According to DFT-r2SCAN, an O vacancy holding one H in amorphous Ga-Sn oxide (Ga:Sn = 1:1) (charge 0, with H bonded to Sn at 1.83 Å, Sn at 1.85 Å, and 2.55 Å from the nearest O) (remark: a learned potential made the glass) has a Q$_B$(H) of -0.44 e.
According to DFT-r2SCAN, an additional H atom in a-Ru$_{70}$Ta$_{30}$ (in one cell, at the most stable site, with nearby atoms Ru 1.87, Ru 2.07, Ru 2.08, Ru 2.09, Ta 2.23, Ta 2.68 Å away) (remark: a learned potential made the glass) has a partial charge on hydrogen from Bader analysis of -0.26 e, an approximate V̄_H per atom of 1.7 Å3 and a displacement of the most displaced host atom (Ru) of 0.07 angstrom.
According to DFT-r2SCAN, an O vacancy holding one H in amorphous In-Sc oxide (In:Sc = 5:1) (charge 0, with H bonded to In at 1.86 Å, In at 2.18 Å, Sc at 2.46 Å, and 2.48 Å from the nearest O) (remark: a learned potential made the glass) has a Q$_B$(H) of -0.48 e.
At the DFT-r2SCAN level, brittle cleavage on a (0001) plane containing an interstitial hydrogen layer in Ru (P6$_3$/mmc) (H at the cleaved surface after relaxation, H areal density 7.9 nm⁻², i.e. 1 per 2 in-plane primitive cells, uncharged cell, interlayer spacing 2.13 Å at the cut) shows a q$_{Bader}$(H) of -0.26 e, a d$_{min}$(H-Ru) of 1.87 angstrom and a z(H) − z(topmost host atom) of 1.05 angstrom.
According to r2SCAN (VASP), H_i at the (0001) double Shockley stacking fault (2SSF) of type (6,2) in SiC (P6$_3$mc) (4H stacking, Zhdanov indices ordered towards the Si face, total charge +1 e) (remark: a relaxation didn't converge) has a Q$_B$(H) at the energetically lowest site near mid-fault of 0.0 e and a shortest H-C bond length on the energetically lowest site close to the fault's centre of 1.114 angstrom.
At the DFT-r2SCAN level, hydrogen interstitial defect in a-In-Zn-O, In/Zn = 5/1 (q = 0, H–Zn = 1.75 Å, H–In = 2.20 Å, nearest O at 2.38 Å from H) (remark: a learned potential made the glass) shows a Q$_B$(H) of -0.26 e.